GaEt3 adsorbed on fluorinated rutile TiO2(110), with 5.2 terminal F and 5.2 bridging F per nm², coverage 0.87 per nm², reacted: split into GaC4H10 (on F) and C2H5 (on F), 1 Ga-C bond opened by r²SCAN+rVV10 (remark: not checked against measurements; a self-trapped state could be lower; the gap nearly closes, so it's sensitive to the cell and method; depends on the slab's thickness; the surface is metastable, as it has a lower form) → reaction energy for chemisorption from the gas, with reaction at the surface (negative = exothermic) -2.05 eV
SiH(NMe2)3 adsorbed on bare β-Si3N4(0001), coverage 0.67 per nm², reacted: split into SiC6H18N3 (on N and Si) and H (on N), 1 C-H bond opened by r²SCAN+rVV10 (remark: not checked against measurements; the surface is metastable, as it has a lower form; other products may be lower) → reaction energy for chemisorption from the gas, with reaction at the surface (negative = exothermic) -6.42 eV